Computed values

HSE06 gives SrCaBiSbO6 [R3] (remark: doubtful: it includes the strain energy of another functional's geometry) a mixing enthalpy with respect to R3 Ca2BiSbO6 and R3 Sr2BiSbO6 of 12.52 meV atom⁻¹.